{"compound": "HfZrSi", "space_group": "P4/mbm", "method": "r²SCAN", "theoretical density [g cm⁻³]": 8.70, "energy above the lowest-energy combination of other phases [meV/atom]": 3, "crystal binding energy relative to isolated atoms [eV/atom]": 6.38, "density of states at the Fermi level [per eV per atom]": 0.43}
{"compound": "SrGeF6", "space_group": "P42/m", "method": "r²SCAN", "self-trapped hole (STH) level above Ev [eV]": 4.97, "EST (hole) [eV]": 2.01}